formula; space group; case; method; result
KSbO(OH)4; P-1; -; r2SCAN, averaged at 300 K, over all directions; mean hole mass 5.49 mₑ
Cs2HgSnTe4; I-42m; -; HSE06; theoretical band gap 1.4 eV
Ga3SeS2; C2/m; -; HSE06+D3; "theoretical least direct gap 2.46 eV; density 4.47 g/cm³; energy above competing phases 31 meV/atom"
ThSnN (001); P4/nmm; -; r2SCAN+rVV10; surface energy 1.3 J/m²
zinc aluminum telluride (ZnAl2Te4); Pc; (010) slab; r²SCAN; ionization potential 5.4 eV
Cr3O8; Cmmm; -; r²SCAN; formation energy -1.6 eV per atom
Sc2Ti2MoIn; P4/mmm; -; GGA-PBEsol; formation energy -0.2 eV per atom
Ce4PdGa12; Im-3m; -; r²SCAN; formation energy -0.6 eV per atom
DyFe4Te4; Cmmm; -; r²SCAN; "density 7.05 g/cm³; energy above competing phases 251 meV/atom; states at Fermi level 0.26 per eV per atom"
Ag2MgSnS4; I-42m; -; HSE06; theoretical least direct gap 1.64 eV
Na3AlAs2; Ibam; -; r²SCAN; volume 24 Å³ per atom
Fe9Ga2Ge3Te8; P-6m2; -; r²SCAN; "density 6.36 g/cm³; energy above competing phases 32 meV/atom; cohesive energy 3.66 eV/atom; states at Fermi level 0.36 per eV per atom"
cubic perovskite barium titanate; -; wavelength: 248; HSE06; "refractive index at 248 nm on HSE06's bands 2.78; birefringence at 248 nm on HSE06's bands 0.000"
AcNiGe2Si; I4mm; -; r²SCAN; bulk modulus 99 GPa
Ge3Si; I-42d; -; r²SCAN; bulk modulus 78 GPa
Ba8Au4AsP3; Pm-3m; temperature: 600, bands: hse06, carriers: holes, doping: 19; phonons at Γ and the response to a field (r2SCAN+rVV10); "static permittivity, as AMSET was given it 31.1; polar phonon's effective energy 24 meV"